Calculated properties

| Compound | Space group | System | Theory | Remark | Result |
|---|---|---|---|---|---|
| amorphous In-Ga-Zn oxide (In:Ga:Zn = 1:2:1) | - | O atom (bonded to 1 In, 1 Ga and 1 Zn; 3.17 Å from the defect) at an O vacancy (charge 0; the missing O was bonded to 1 In and 2 Ga; nearest metals Ga at 1.6 Å, Ga at 1.6 Å, In at 2.9 Å, Ga at 3.1 Å and Zn at 3.1 Å) | r2SCAN meta-GGA | not checked against measurements; a learned potential made the glass; with the core hole its sign may differ | ΔE_B(O 1s, initial state) with respect to the pristine-film O average -0.06 eV; ΔE_B(O 1s, initial state) with respect to the same site in the defect-free cell 0.05 eV |
| 4H-SiC | - | point defect Fe_Si, at a hexagonal (h) Si lattice site, total spin moment 5 μB in the -1 charge state and 4 μB in the -2 charge state | DD-r²SCAN | - | generalised configuration coordinate offset ΔQ between the -1 and -2 charge states 0.47 amu^½ Å; largest shift in atomic position between the relaxed -1 and -2 charge states 0.05 Å |
| TiSi₂O₆ in the amorphous state | - | one Xe atom, lowest-energy interstitial site of one cell, centre 3.06 Å from the nearest pristine host atom, shortest contact with the host Xe···O 3.22 Å | PBE0-D3(BJ) on r²SCAN+rVV10 geometries | not checked against measurements; a learned potential made the glass | solution energy E_sol (gas-phase reference, negative = bound) -0.29 eV |
| the aqueous oxidation of the Si-H bond of Si(SiH3)F2-H (a cluster model of silicon) by H2SO5 | - | 3 further explicit waters, etchant at 1 mol/L, its parts already together, multistep oxidation | LC-ωPBE-D3(BJ)/SMD//B3LYP-D4 | this method missed its lab check; in ωB97M-V/SMD it lies below a neighboring minimum, so is no barrier from that side | ΔG_TS1 referenced to the separate reactants (Si–O bond making and H transfer, T = 25 °C) 49.8 kJ mol⁻¹ |
| c-BAs | - | C_As–C_As complex, charge 0, Cs symmetry, local vibrational mode: the 11th highest of 12 found about its light atoms, in a phonon gap | r2SCAN meta-GGA | its lab check passed, but had no case like this; the structure may be metastable in r2SCAN; a nearby empty level may soften the modes too much; further local modes may be missing | harm. freq. 403 cm⁻¹; ω_harm (both defect ¹²C → ¹³C) 397 cm⁻¹ |
| SiH₃Cl(a) → SiH₂Cl(a) + H(a) on Si-terminated Mo₃Si(110) predosed to a coverage of 7.4 Br atoms/nm² | - | surface cell area 1.35 nm² | rev-vdW-DF2 | not checked against measurements | ΔE_r (each adsorbed species calculated separately) 0.42 eV |
| Pd | Fm-3m | Br trapped at a vacancy, vacancies in equilibrium, under 1 bar each of HBr and H2, if no compound forms | r²SCAN+rVV10 on rescaled r²SCAN geometries | not checked against measurements; run without spin, though r2SCAN would give the crystal moments | log10 of the bromine solubility (atoms per host atom) at 100 °C -24.8; log10 of the bromine solubility (atoms per host atom) at 400 °C -15.4; log10 of the bromine solubility (atoms per host atom) at 800 °C -10.9 |
| the reaction Sc(MeCp)3* → Sc(MeCp)2* + (MeCp)* on Al/Sc-terminated Al3Sc(111) precovered with 10.3 Sc per nm² | - | 2.03 nm² cell | rev-vdW-DF2 | this method missed its lab check on clean surfaces' barriers; a lower path, on which other bonds change too, may exist; no saddle, as the path falls straight to the products; a reactant or product has no intact minimum | E_max(proposed path) − E(gas-phase reactant) -4.12 eV |
| beryllium-doped HfO₂ in the polar Pca2_1 phase, Be on 3.12% of cation sites with compensating V_O on 1.56% of O sites | - | (001) film, -2% biaxial strain, Hf₃₁BeO₆₃ SQS cell, homogeneous polarization switching with polar and spacer layers interchanged | DFT-LDA | not checked against measurements | ΔE_sw (switching barrier) 51.6 meV per formula unit; energy difference between the reversed and initial states at fixed dopant positions -11.9 meV per formula unit; ½ΔP on switching, c-axis component 55.1 μC/cm² |
| bare (0001) surface of α-Al₂O₃ | - | C atom (bonded to 2 H and 2 F) of intact adsorbed CH2F2, θ = 0.73 nm⁻² | HSE06 ΔSCF on r²SCAN+rVV10 geometries | its lab check passed, but had no case like this; less sure, as electrons probably drifted into a level that the hole pulls down | C 1s BE (vs. E_vac of the adsorbate-free surface, one-point calibration to experiment) 295.91 eV |
| Si | Fd-3m | cleavage through a sheet of interstitial N in the (111) plane, 1.95 N per nm² or 1 per 4 primitive cells of the plane, neutral cell, cut between atomic planes 2.36 Å apart | HSE06 on r²SCAN geometries | not checked against measurements; may depend on the slab's thickness; less certain, as the guest may lift the face's reconstruction | relaxed ΔW_sep per N atom (bulk-to-surface E_seg, negative if embrittling) -2.26 eV; relative shift of the relaxed separation work from the pure-crystal value -23.1 % |
| In-Ga-Zn oxide (amorphous, 1:1:4 metal atomic ratio) | - | O atom (bonded to 1 Ga and 2 Zn; to 1 Ga and 3 Zn without the defect; 2.72 Å from the defect) at an O vacancy (charge 0; the missing O was bonded to 2 Ga and 2 Zn; nearest metals Ga at 1.5 Å, Ga at 1.6 Å, Zn at 2.5 Å, Zn at 2.8 Å and Zn at 3.3 Å) | r2SCAN meta-GGA | such values missed their lab check; a learned potential made the glass; includes a lasting rearrangement of the glass | C_Q(¹⁷O) 4.64 MHz; EFG tensor asymmetry 0.17 |
| ZrC | Fm-3m | vacancy-mediated migration of Re, replacing zirconium, with a zirconium-site vacancy as its partner | r2SCAN meta-GGA | not checked against measurements; a lower path may be missing; activation energies built on it missed their lab check | barrier to long-range 3D migration 5.29 eV; highest saddle-point energy for solute jumps, relative to the most stable solute–vacancy pair 5.29 eV |
| Ti(OH)₂Cl₂ + H₂O → Ti(OH)₃Cl + HCl (gas-phase protonolysis) | - | - | PBE0-D3(BJ)//ωB97X-D3(BJ) | the same calculation in ωB97M-V missed its lab check on activation energies; the saddle lies below the separated products | ΔH‡ (298 K, singlet path, vs. separated reactants) 20.6 kJ mol⁻¹ |
| ferroelectric Pca2_1 Hf₀.₅Zr₀.₅O₂(001) film sandwiched between O-terminated IrO₂(100) electrodes under short-circuit conditions | - | 8 cation planes thick, ordered alloy, rutile IrO2 strained to fit the film, abrupt single-domain model, polarization counted from cubic fluorite, with 1/2 O removed and 1/2 F added for each outermost cation at its top interface, polarized toward the top interface | r²SCAN+rVV10 | the same calculation in HSE06 missed its lab check; an electrode reconstructed; the film became distorted at an interface | electron SBH at the interface on the tail side of the polarization vector 3.68 eV; electron injection barrier at the electrode to which the polarization points 1.92 eV; hole Schottky barrier height with polarization pointing away from the interface 0.92 eV; p-type Schottky barrier with polarisation pointing towards the interface 2.69 eV |
| wurtzite AlN with 2.08% Li and 4.17% Ti on the cation sublattice | - | zero stress, single Al₄₅Ti₂LiN₄₈ SQS, homogeneous polarization switching via the nonpolar h-BN-like phase | r2SCAN meta-GGA | not checked against measurements | ΔE_sw (switching barrier) 185.8 meV per formula unit; energy difference between the reversed and initial states at fixed dopant positions -1.1 meV per formula unit; ½ΔP on switching, c-axis component 132.6 μC/cm² |
| gaseous Pd(OH)(dmap)⁺ | - | doublet, cation of: (1-dimethylamino-2-propoxo)(hydroxo)palladium | ωB97X-D3(BJ) | the ion is at best metastable | Hirshfeld charge on Pd 0.88 e; sum of Hirshfeld atomic charges over the OH ligand -0.22 e; Hirshfeld charge on the 1-dimethylamino-2-propoxo ligand 0.34 e; Pd Hirshfeld spin population 0.43; sum of Hirshfeld spin populations on O and H of the hydroxo ligand 0.21; Hirshfeld spin population on the 1-dimethylamino-2-propoxo ligand 0.36 |
| 4-layer WS₂ with AbA BcB CaC AcA stacking | - | stacking sequence read from the bottom up, capital letters denote anions | optB86b-vdW | not checked against measurements; this method probably binds layers somewhat too strongly | interlayer binding energy per van der Waals gap 25.16 meV/Å² |
| β-Ga₂O₃ | C2/m | Fe_Ga–In_Ga complex, charge +1, spin 2, on the Ga site with 6 O at a mean 2.00 Å and the Ga site with 6 O at a mean 2.00 Å, about C1 symmetry, nucleus: Ga with 4 O at 1.82 to 1.89 Å, 3.39 Å from the atom with the most spin | HSE06 hybrid DFT | the ground state is unsure; the isotropic part lacks core polarization | gallium-69 hyperfine parameter along the principal axis of weakest coupling 7.52 MHz; gallium-69 hyperfine parameter along the principal axis of second-strongest coupling 7.61 MHz; largest-magnitude principal value of the ⁶⁹Ga hyperfine tensor 10.2 MHz |
| ZrSi₂ | Cmcm | vacancy-mediated migration of Bi, on Si's site, paired with a Si vacancy, axes c < a < b, rich limits from the pure elements or spontaneous vacancy formation, competing phases ignored | RPBE on r²SCAN geometries | the same calculation in r2SCAN missed its lab check; diffusion in real samples may be far faster | activation energy for diffusion including vacancy formation in the zirconium-rich limit 0.55 eV; activation energy for diffusion including vacancy formation in the silicon-rich limit 1.38 eV |
| amorphous In-Zn-O with In:Zn = 1:2 | - | Zn atom (bonded to 4 O; 2.76 Å from the defect) at an O vacancy holding one H (charge +1; as H on metal; the missing O was bonded to 1 In and 3 Zn; nearest metals Zn at 1.7 Å, Zn at 2.0 Å, Zn at 2.3 Å, In at 2.8 Å and In at 3.1 Å) | r2SCAN meta-GGA | such values missed their lab check; a learned potential made the glass; includes a lasting rearrangement of the glass; the sign means little, as η is near 1 | ⁶⁷Zn quadrupolar coupling constant C_Q -12.8 MHz; EFG tensor asymmetry 0.98 |
| Ta replacing Si at the (211) twin in C11b-structured MoSi₂ | - | areal solute density 1/0.85 nm⁻² | DFT (PBEsol) | not checked against measurements | solute-induced change in the work of separation per solute atom in the Rice-Wang model, solute staying where cleavage leaves it (negative = embrittling) 1.28 eV |
| single Pb atom on suspended 1H-MoS₂ monolayer with a 21.8° 5-7 tilt grain boundary having Mo-Mo bonds | - | - | HSE06+rVV10 on r²SCAN+rVV10 geometries | the same calculation in r2SCAN+rVV10 missed its lab check | binding energy at the most stable site, relative to the free atom (positive = bound) 3.95 eV; transition-state energy relative to the isolated atom, for passage through the sheet 0.18 eV; energy of the most strongly bound site measured from the adatom state on the pristine sheet -2.84 eV; energy at the through-sheet saddle point with respect to an adatom on the defect-free sheet 1.29 eV |
| (101) surface of α-cristobalite SiO₂ with 4.9 Q³ silanols/nm² | - | band of the Si-Si stretch of Si bonded to three Cl and Si (mixed with the symmetric Si-Cl stretch of Cl bonded to Si; one mode per cell) at the reacting site after the step O-SiMe3* + Si2Cl6 → O-Si(SiCl3)Cl2* + SiMe3Cl (earlier: SiMe3(NMe2) binds at O-H and loses NMe2 as HNMe2; SiCl3 = trichlorosilyl), cell area 1.6 nm² | r²SCAN+rVV10 | not checked against measurements; the product may have lower forms | surface-normal component of the infrared intensity per cell 9.6 km/mol |